* ordered Sr₀.₇₅Ca₀.₂₅Ge (Cm, No. 8): PBEsol density of electronic states g(E) within roughly 0.4 eV on either side of the Fermi level 0.423 states/eV per atom, G_VRH 30.12 GPa, Young's modulus E in the Hill approximation 73.45 GPa, maximum zone-centre vibrational frequency of the computational cell 200.6 1/cm, enthalpy of mixing ΔH_mix from the Cmcm end members SrGe and CaGe 8.917 meV/atom, polycrystalline Poisson's ratio ν (Hill average) 0.219